DFT results

Q: What does LAK on r²SCAN geometries give for MgZnO2 (Pmc21) with Mo on 6.25% of the Mg sites (1.3×10²¹ cm⁻³) (ordered alloy, periodic array of neutral dopants, at the undoped r2SCAN lattice, site symmetry 1, no spin-orbit coupling) (remark: not checked against measurements; another form is close in energy, and other methods may prefer it)?
A: The Mo share of the CB edge is 23 % and the minority-spin CBM minus majority-spin CBM is -0.107 eV.